First-principles data

PBEsol predicts that HfTa3N4 (space group #187) (with the lattice vectors of HfZr3N4) has a nearest-neighbor distance averaged over all atoms of 2.255 Å and an average distance from the Ta site to its 6 nearest neighbors of 2.262 Å.
r2SCAN predicts that YBa2Cu3O7 (space group Pmmm) (+3% uniaxial strain along [100], other dimensions held) has a nearest-neighbor distance averaged over all atoms of 2.101 Å, a distance from yttrium to the closest atom in its first coordination shell of 2.413 Å and a maximum first-shell bond length around yttrium of 2.413 Å.
PBEsol predicts that BaSr2Ti3O9 (space group #123) (+3% axial strain along [110] at fixed cross-section) has a nearest-neighbor distance averaged over all atoms of 2.129 Å, a distance from barium to the closest atom in its first coordination shell of 2.773 Å and a maximum first-shell bond length around barium of 2.856 Å.
PBE+D3(BJ) predicts that ordered ZrSe0.5Te1.5 (space group #156) (strained +3% in shear between [11-20] and [0001]) has a nearest-neighbor distance averaged over all atoms of 2.814 Å, a distance from zirconium to the closest atom in its first coordination shell of 2.680 Å and a maximum first-shell bond length around zirconium of 2.911 Å.
LDA gives ordered In0.2Ga0.8N (space group #160) (+3% biaxial strain parallel to (0001), zero out-of-plane strain) a nearest-neighbor distance averaged over all atoms of 1.963 Å, a distance from indium to the closest atom in its first coordination shell of 2.093 Å and a maximum first-shell bond length around indium of 2.176 Å.
PBEsol predicts that HfZrGe2O8 (space group P422) (+2.4% biaxial strain in the (001) plane, other dimensions held) has a nearest-neighbor distance averaged over all atoms of 1.878 Å, a distance from germanium to the closest atom in its first coordination shell of 1.808 Å and a maximum first-shell bond length around germanium of 1.808 Å.
PBE gives Zr2Al3C4 (space group P63/mmc) (+2% uniaxial strain along [11-20], other dimensions held) a nearest-neighbor distance averaged over all atoms of 2.123 Å, a distance from aluminum to the closest atom in its first coordination shell of 1.955 Å and a maximum first-shell bond length around aluminum of 2.081 Å.
r2SCAN gives a freestanding sheet of ZrSe2 a nearest-neighbor distance averaged over all atoms of 2.698 Å, a thickness d from the bottommost to the topmost atom of 3.120 Å, a cell length a of 3.812 Å and an average distance from the Zr site to its 6 nearest neighbors of 2.698 Å.
PBEsol gives a freestanding sheet of PbSe (strained +4.8% along both in-plane axes) a nearest-neighbor distance averaged over all atoms of 2.753 Å, a thickness d from the bottommost to the topmost atom of 2.827 Å, a distance from lead to the closest atom in its first coordination shell of 2.753 Å and a maximum first-shell bond length around lead of 3.208 Å.
rev-vdW-DF2 predicts that CdBi4Te7 (space group #164) (with the lattice vectors of GeBi4Te7) has a nearest-neighbor distance averaged over all atoms of 3.082 Å and an average distance from the Cd site to its 6 nearest neighbors of 3.036 Å.
PBE gives ordered ZnS0.5Se0.5 (space group #115) (+2.4% axial strain along [001] at fixed cross-section) a nearest-neighbor distance averaged over all atoms of 2.420 Å, a distance from selenium to the closest atom in its first coordination shell of 2.483 Å and a maximum first-shell bond length around selenium of 2.483 Å.
PBEsol gives CoNi3Ge2Si2 (space group #6) (with the lattice vectors of CoPt3Ge2Si2) a nearest-neighbor distance averaged over all atoms of 2.374 Å and an average distance from the Ni site to its 10 nearest neighbors of 2.653 Å.
PBEsol predicts that cubic BAs (space group F-43m) (+3.38% shear strain between [110] and [001]) has a nearest-neighbor distance averaged over all atoms of 2.049 Å, a distance from boron to the closest atom in its first coordination shell of 2.049 Å and a maximum first-shell bond length around boron of 2.090 Å.
PBEsol gives ordered Sn0.1Ge0.1Si0.8C (space group #6) (strained +5.4% in shear between [001] and [010]) a nearest-neighbor distance averaged over all atoms of 1.896 Å, a distance from carbon to the closest atom in its first coordination shell of 1.852 Å and a maximum first-shell bond length around carbon of 2.138 Å.
r2SCAN predicts that ThAu (space group #63) (+1.5% biaxial strain parallel to (001), zero out-of-plane strain) has a nearest-neighbor distance averaged over all atoms of 3.039 Å, a distance from gold to the closest atom in its first coordination shell of 2.949 Å and a maximum first-shell bond length around gold of 3.324 Å.
PBEsol predicts that In3GaAsSb3 (space group Pmm2) (+1.6% uniaxial strain along [010], other dimensions held) has a nearest-neighbor distance averaged over all atoms of 2.722 Å, a distance from antimony to the closest atom in its first coordination shell of 2.692 Å and a maximum first-shell bond length around antimony of 2.812 Å.